First-principles data

| Compound | Case | Method | Remark | Result |
|---|---|---|---|---|
| Si–O bond cleavage in Si(OH)3-OSi(OH)3 (a cluster model of SiO2) by H3PO4 in aqueous solution | associative pathway, 3 additional explicit waters, etchant concentration 1 mol/L | PBE0-D3(BJ)/SMD//B3LYP-D4 | this method missed its lab check; the change with temperature is unreliable | log10 of the Eyring rate per bond in s⁻¹ (80 °C, 1 mol/L of etchant) 0.4; log10 of the Eyring rate per bond in s⁻¹ (160 °C, 1 mol/L of etchant) 0.6 |
| fluorinated α-Al2O3(1-102), with 8.2 terminal F and 8.2 bridging F per nm² | band of the Al-F stretch of F bonded to Al (mixed with the motion of the slab's own bonds; the higher in wavenumber of 2 such; one mode per cell), cell area 1.2 nm² | PBEsol | such values missed their lab check in r2SCAN+rVV10 | harmonic wavenumber 920 cm-1 |
| the aqueous cleavage of the Si-O bond of Si(CH3)(OH)2-OSiH3 (a cluster model of a low-k organosilicate) by H2F3⁻ | 3 further explicit waters, etchant at 1 mol/L, associative path | ωB97M-V/C-PCM//B3LYP-D4 | this method missed its lab check; the change with temperature is unreliable | log10 of the Eyring rate per bond in s⁻¹ (80 °C, 1 mol/L of etchant) 3.0 |
| pristine Ge(100) with tilted dimers in a p(2×2) arrangement | reaction AsH3 → AsH2* + H*, 1.28 nm² supercell | r2SCAN+rVV10 | this method missed its lab check on barriers; a lower path may exist | activation barrier (from the adsorbed state) 0.41 eV; transition-state energy (relative to the separated reactants) -0.41 eV |
| NH3(a) + O(a) → NH2(a) + OH(a) step on a β-Mo2N(001) slab with both Mo and N in the terminating layer | - | harmonic transition-state theory on optB88-vdW//rev-vdW-DF2 | the same calculation in rev-vdW-DF2 missed its lab check on barriers | log10 of the backward rate constant in s⁻¹ (300 °C, per site at unit coverages) 12.8 |
| B_Si substitutional defect at the (114) symmetric [1-10]-tilt grain boundary in C11b WSi2 | segregation site: most open Si, boundary area per solute atom = 0.82 nm² | r2SCAN | not checked against measurements | segregation energy from a substitutional site in bulk WSi2 (negative if bound) -1.05 eV |
| a-InGaZnO (In:Ga:Zn = 1:1:4) | O atom (bonded to 2 Ga and 2 Zn; 3.95 Å from the defect) at interstitial H (charge -1; as a hydroxyl; nearest metals Ga at 2.5 Å, Zn at 2.6 Å, Zn at 2.6 Å, In at 2.6 Å and Zn at 2.7 Å) | LAK on r2SCAN geometries | such values missed their lab check; a learned potential made the glass; it may ionize in a larger cell; metals trap two of the electrons, and in HSE06 such forms are almost never as stable as charge +1 | quadrupole coupling C_Q of ¹⁷O 2.66 MHz |
| the aqueous cleavage of the Sn-O bond of Sn(OH)3-OSn(OH)3 (a cluster model of SnO2) by OH⁻ | 6 further explicit waters, etchant at 1 mol/L, hydrolysis | ωB97M-V/SMD//B3LYP-D4 | this method missed its lab check; rough, as its top isn't a saddle; the metal has fewer neighbors than in many solids, so may react far more easily than its film; the metal may hold too few waters; ωB97M-V's barriers on metals are below measured ones; forms with a further bridge, which can be much lower, were left out | Gibbs energy barrier at 25 °C (largest rise from the reactants or any minimum reached first) 36.8 kJ/mol; log10 of the Eyring rate per bond in s⁻¹ (25 °C, 1 mol/L of etchant) 6.3 |